Calculated properties

r2SCAN on HSE06 geometries run on monoclinic hafnium(IV) oxide, bismuth incorporated on the hafnium sublattice, charge 0, spin 1/2, about C1 symmetry, nucleus: O with 3 Hf at 2.15 to 2.23 Å and 1 Bi at 2.29 Å, 2.29 Å from the atom with the most spin (remark: this charge is never the stable one; in a test radical the isotropic part was over 25% off the all-electron value) finished: ¹⁷O hyperfine coupling (Axx + Ayy + Azz)/3 = -27.6 MHz, A_dip(¹⁷O) (A∥ = A_iso + 2A_dip) = -14.3 MHz